Calculated properties

When ordered Zr0.5Ti0.5PtSi [P-4m2, no. 115] (-4.5% biaxial strain in the (001) plane, other dimensions held) is calculated with LMBJ, the calculated minimum direct energy gap is 1.174 eV.
When Zr6CdAg [Pm-3] is calculated with DFT-HSE06, the calculated band gap E_g is 0.00 eV.